First-principles data

surface reaction CH3OH* → CH3* + OH* on the (111) facet of Rh precovered with 1.3 acac nm⁻², 1.57 nm² cell, acac: acetylacetonate
functional: RPBE//rev-vdW-DF2
forward barrier Ea,fwd, referenced to the adsorbed reactant: 2.09 eV
activation energy of the reverse reaction from the separately adsorbed products: 1.84 eV
energy of the activated complex relative to the reactant in the gas phase: 2.02 eV

conversion of adsorbed HCHO to adsorbed CH2 plus adsorbed oxygen on Ru(0001) covered beforehand by 1.3 COD per nm², 1.59 nm² cell, cod: 1,5-cyclooctadiene
functional: r2SCAN+rVV10//rev-vdW-DF2
remark: the same calculation in rev-vdW-DF2 missed its lab check on clean surfaces' barriers
forward barrier Ea,fwd, referenced to the adsorbed reactant: 0.95 eV
activation energy of the reverse reaction from the separately adsorbed products: 2.12 eV